Formula & Symmetry & Case & Theory & Remark & Result \\
\hline
Si52N56H16 model of Si-rich a-SiN:H with 13% hydrogen content & - & one He atom, most stable site in a single supercell, center 2.15 Å from the nearest unperturbed host atom, shortest guest–host distance d(He–H) = 2.19 Å & PBE0-D3(BJ) on r2SCAN+rVV10 geometries & not checked against measurements; the glass is a bond-switching model & E(host + dissolved gas) − E(host) − E(free gas) -0.01 eV \\
NbN & #187 & fluorine at an interstitial site, F absorbed from F2 gas into its preferred site, coordinated to 3 Nb and 6 N & r2SCAN & not checked against measurements & dissolution energy neglecting zero-point vibrations 0.41 eV; ZPE-corrected solution energy 0.49 eV \\
Ni2Si & #62 & potassium incorporated on the silicon sublattice & r2SCAN & not checked against measurements & solution energy of K relative to bulk K and bulk Si 6.19 eV \\
added W atom in a-Si2N2O & - & charge 0 e, most stable site in each amorphous cell, cell-averaged & PBEsol on r2SCAN geometries & not checked against measurements; a learned potential made the glass; the guest binds to a flaw of the glass in some cells & heat of solution relative to bulk W 3.75 eV; E_sol (ref. free W atom) -5.39 eV \\
IrSi & #62 & phosphorus at an interstitial site, energetically most favorable site, P supplied by PH3 precursor, H2 given off & RPBE on rescaled r2SCAN geometries & not checked against measurements; the lowest interstitial has a host atom off its site, which may take a high barrier to reach; in the undisturbed crystal it would dissolve less, bind to vacancies more strongly and perhaps move faster & dissolution energy neglecting zero-point vibrations 2.11 eV; solution energy with zero-point vibrational energy (ZPVE) evaluated at the r2SCAN level 1.95 eV \\
AuAl2 & Fm-3m & Li on Au's site, rich limits set by the pure elements or spontaneous vacancies, ignoring other compounds & r2SCAN & not checked against measurements & solution energy of Li under Au-rich conditions, relative to bulk Li 2.53 eV; solution energy of Li under Al-rich conditions, relative to bulk Li 1.08 eV \\
Ti3SiC2 & P63/mmc & interstitial Sb & RPBE on r2SCAN geometries & not checked against measurements; it pushes an atom of Si off its site & heat of solution of Sb from bulk antimony 1.54 eV \\
an extra Pd atom in amorphous TiB2 & - & relaxed from the largest voids, mean over sites & PBEsol on r2SCAN geometries & not checked against measurements; a learned potential made the glass; the glass settled further at some sites; an estimate, as the glass settled further at some sites & heat of solution relative to bulk Pd -0.46 eV \\
TiB2 & P6/mmm & Bi on Ti's site & r2SCAN & not checked against measurements; may not be converged with the cell's size & solution energy of Bi relative to bulk Bi and bulk Ti 11.11 eV \\
WSi2 & I4/mmm & interstitial N, most stable site, N next to 2 Si and 2 W, N taken from N2 gas & PBEsol on rescaled r2SCAN geometries & not checked against measurements & dissolution energy neglecting zero-point vibrations 2.71 eV; solution energy with zero-point vibrational energy (ZPVE) evaluated at the r2SCAN level 2.76 eV \\
Ni3Si & #221 & gallium incorporated on the nickel sublattice, Δμ_i ≤ 0 and vacancy E_f ≥ 0 as the only bounds on the rich limits, no limits from other compounds & PBEsol on r2SCAN geometries & not checked against measurements & solution energy of Ga under Ni-rich conditions, relative to bulk Ga 0.16 eV; solution energy of Ga under Si-rich conditions, relative to bulk Ga -0.55 eV \\
IrAl & Pm-3m & La on Al's site & r2SCAN & not checked against measurements; the ideal crystal is unstable in this method & solution energy of La relative to bulk La and bulk Al 4.66 eV \\
V2AlC & P63/mmc & In on V's site & optB86b-vdW on r2SCAN geometries & not checked against measurements & solution energy of In relative to bulk In and bulk V 3.99 eV \\
ZrN & #225 & P at a vacancy trap on the N sublattice, P adjacent to 6 Zr, relative to the defect-free crystal and gas-phase P2, pure N as reservoir for the removed N & RPBE on rescaled r2SCAN geometries & not checked against measurements & dissolution energy neglecting zero-point vibrations 2.04 eV; solution energy with zero-point vibrational energy (ZPVE) evaluated at the r2SCAN level 2.10 eV \\
added Ag atom in a-Zr2Al2O7 & - & charge state -1, E_F at midgap, averaged over the lowest-energy site of each cell & DD-PBE0 on r2SCAN geometries & not checked against measurements; a learned potential made the glass; charge or spin leaves the guest in some cells & E_sol (ref. free Ag atom) 2.28 eV \\
Mo3Al & #223 & niobium incorporated on the aluminum sublattice, Δμ_i ≤ 0 and vacancy E_f ≥ 0 as the only bounds on the rich limits, no limits from other compounds & PBEsol on r2SCAN geometries & not checked against measurements & solution energy of Nb under Mo-rich conditions, relative to bulk Nb 0.71 eV; solution energy of Nb under Al-rich conditions, relative to bulk Nb 1.67 eV \\